DFT results

With PBEsol, we obtain for ordered TiSi₀.₅Ge₀.₅(010) surface (C2/m) (film thickness 7.3 Å) a density of states within about 0.2 eV of the Fermi energy of 0.889 states/eV per atom.

Calculations on tetragonal CuZr₂(110) surface (film thickness 11.3 Å) with MS2 yield a density of states within about 0.2 eV of the Fermi energy of 0.971 states/eV per atom.

With PBEsol, we obtain for elemental manganese(001) surface (Fm3̄m) (film thickness 13.8 Å) (remark: doubtful) a density of states within about 0.2 eV of the Fermi energy of 1.610 states/eV per atom.

With PBE, we obtain for CoFe(010) surface (Cmmm) (film thickness 16.1 Å) a density of states within about 0.2 eV of the Fermi energy of 0.876 states/eV per atom, a DOS spin polarization near EF of -64.67 % and a highest spin moment of any atom of 2.879 μ_B.

With PBE, we obtain for cobalt monoboride (Pnma) (remark: doubtful) a density of states within about 0.2 eV of the Fermi energy of 0.209 states/eV per atom.

Calculations on titanium disulphide (P3̄m1) with r2SCAN yield a density of states within about 0.2 eV of the Fermi energy of 0.101 states/eV per atom.

With vdW-DF-cx, we obtain for the (110) surface of TiSiGe (F222) (4.3 Å film) a density of states within about 0.2 eV of the Fermi energy of 0.492 states/eV per atom.

With r2SCAN, we obtain for Cu₄Al₃(100) surface (C2/m) (film thickness 12.7 Å) a density of states within about 0.2 eV of the Fermi energy of 0.271 states/eV per atom.

Calculations on the (11-20) surface of NbWMo (P3m1) (9.0 Å film) with PBEsol yield a density of states within about 0.2 eV of the Fermi energy of 0.723 states/eV per atom.

Calculations on ordered NiGe₀.₅Si₀.₅(001) surface (P2₁/m) (film thickness 5.7 Å) with rev-vdW-DF2 yield a density of states within about 0.2 eV of the Fermi energy of 0.482 states/eV per atom.

Calculations on the (100) surface of AuCu (Pmmn) (4.2 Å film) with LDA yield a density of states within about 0.2 eV of the Fermi energy of 0.343 states/eV per atom.

With r2SCAN, we obtain for CSi₃(112̄0) surface (R3m) (film thickness 10.2 Å) a density of states within about 0.2 eV of the Fermi energy of 0.210 states/eV per atom.

With PBEsol, we obtain for Co₃Fe (Pm3̄m) (remark: doubtful) a density of states within about 0.2 eV of the Fermi energy of 1.010 states/eV per atom.

With PBEsol, we obtain for TlSbPBr (R3m) a density of states within about 0.2 eV of the Fermi energy of 0.131 states/eV per atom, a G_VRH of 16.23 GPa, a Young's modulus (Voigt–Reuss–Hill average) of 42.33 GPa, a second-order elastic constant C11 of 63.40 GPa, a second-order elastic constant C12 of 20.02 GPa and a second-order elastic constant C13 of 28.37 GPa.

Calculations on a film, in (001) orientation, of PtCu₄ (≈13-Å-thick layer, film plane {110} in the underlying cubic frame, outermost Cu exchanged for Ag) with WC yield a density of states within about 0.2 eV of the Fermi energy of 0.383 states/eV per atom.

With PBEsol, we obtain for europium sulphide(001) surface (Fm3̄m) (film thickness 8.6 Å) (remark: doubtful) a density of states within about 0.2 eV of the Fermi energy of 0.826 states/eV per atom and a DOS spin polarization near EF of 84.40 %.

Calculations on the (111) surface of fluorite-type CoSi2 (Fm-3m) (15.3 Å film) with LDA yield a density of states within about 0.2 eV of the Fermi energy of 0.460 states/eV per atom.

Calculations on a film, in (100) orientation, of Pt₂Pd₃ (≈8-Å-thick layer, film plane {211} in the underlying cubic frame, outermost Pd exchanged for Ni) with PBE yield a density of states within about 0.2 eV of the Fermi energy of 1.742 states/eV per atom, a DOS spin polarization near EF of -37.67 % and a highest spin moment of any atom of 0.919 μ_B.

Calculations on MnP-type platinum monosilicide(010) surface (film thickness 9.0 Å) with RPBE (remark: doubtful) yield a density of states within about 0.2 eV of the Fermi energy of 0.362 states/eV per atom.

Calculations on the (001) surface of rock-salt HfN (Fm-3m) (11.3 Å film) with PBE yield a density of states within about 0.2 eV of the Fermi energy of 0.319 states/eV per atom.

With PBEsol, we obtain for the (10-10) surface of ThRhAl (P-62m) (12.3 Å film) a density of states within about 0.2 eV of the Fermi energy of 0.708 states/eV per atom.

Calculations on the (10-10) surface of AlCu (R-3m) (6.4 Å film) with PBE yield a density of states within about 0.2 eV of the Fermi energy of 0.315 states/eV per atom.

With LDA, we obtain for ordered Ta₀.₅Nb₀.₅As₀.₅P₀.₅(010) surface (Imm2) (film thickness 3.4 Å) a density of states within about 0.2 eV of the Fermi energy of 0.652 states/eV per atom.

With PBEsol, we obtain for PtNiGe₂(010) surface (Pmc2₁) (film thickness 6.0 Å) a density of states within about 0.2 eV of the Fermi energy of 0.606 states/eV per atom.

Calculations on Fe₂CoNiB₂ (Fmm2) with PBEsol yield a density of states within about 0.2 eV of the Fermi energy of 0.994 states/eV per atom, a DOS spin polarization near EF of -29.32 % and a highest spin moment of any atom of 1.664 μ_B.

Calculations on TiAu₃(100) surface (I4/mmm) (film thickness 4.3 Å) with PBE yield a density of states within about 0.2 eV of the Fermi energy of 0.931 states/eV per atom, a DOS spin polarization near EF of 31.20 % and a highest spin moment of any atom of 0.429 μ_B.

Calculations on PdPtSTe (R3m) with rev-vdW-DF2 yield a density of states within about 0.2 eV of the Fermi energy of 0.580 states/eV per atom and a mean carrier speed at the Fermi energy of 6.061 10⁵ m/s.

Calculations on a two-dimensional crystal of TiPtSe₃Te (Cm) (N = 2 layers) with PBE+D3(BJ) yield a density of states within about 0.2 eV of the Fermi energy of 0.241 states/eV per atom.

Calculations on elemental ruthenium(111) surface (Fm3̄m) (film thickness 6.6 Å) with PBEsol yield a density of states within about 0.2 eV of the Fermi energy of 0.981 states/eV per atom.

Calculations on TiGeSb (P4/nmm) with PBE yield a density of states within about 0.2 eV of the Fermi energy of 0.446 states/eV per atom.

Calculations on B1 lanthanum monoselenide(110) surface (film thickness 17.0 Å) with PBEsol yield a density of states within about 0.2 eV of the Fermi energy of 0.690 states/eV per atom.

With MS2, we obtain for orthorhombic osmium diboride(100) surface (film thickness 4.3 Å) a density of states within about 0.2 eV of the Fermi energy of 0.358 states/eV per atom.